Formula & Space group & System & Method & Mean distance from N to 3 N neighbours (for the defect's N) [Å] \\
\hline
h-BN & P63/mmc & N on B's site, at the measured lattice, charge +2, D3h symmetry & PBEsol & 1.347 \\